First-principles data

With ωB97X-D3(BJ), we obtain for gaseous InMePh⁺ (singlet, cation of: methyl(phenyl)indium) a shortest distance from the central indium atom to a ligand carbon atom of 2.061 Å, a longest center-to-ligand In–C distance of 2.081 Å and a θ(C–In–C) of 180 degrees. Calculations on gaseous InMe2(vinyl) with PBE0-D3(BJ) yield a shortest center-to-ligand In-C distance of 2.149 Å, a max. In-C bond length (central atom to ligand) of 2.159 Å, a q(In) of the central atom, IAO of 0.97 e and a q<sub>Bader</sub>(In), central atom of 1.25 e. Calculations on gaseous InMe3(SMe2)⁺ (doublet, cation of: (dimethyl sulfide)trimethylindium) with ωB97X-D3(BJ) yield a shortest distance from the central indium atom to a ligand carbon atom of 2.112 Å, a longest center-to-ligand In–C distance of 2.602 Å, an In–S distance of 2.623 Å, a smallest ∠(C–In–C) of 96 degrees, a max. bond angle C-In-C of 152 degrees and a smallest C–In–S bond angle of 91 degrees. Calculations on gaseous InMe3(NMe3)⁻ (doublet, in loosely held pieces, anion of: trimethyl(trimethylamine)indium) with ωB97X-D3(BJ) (remark: the ion is at best metastable) yield a smallest In–C separation of 2.228 Å and an In–N distance of 4.866 Å.